| formula | space group | method | calculated energy band gap [eV] |
|---|---|---|---|
| tetragonal Ge<sub>2</sub>Nb<sub>4</sub>GaSiSb<sub>4</sub> | I-42m, No. 121 | r2SCAN-L | 0.0 |